Computed values

Calculations on CsIr(PO4)2 [C2/m] with HSE06 yield a largest sphere-integrated Ir moment magnitude of 0.84 Bohr magnetons.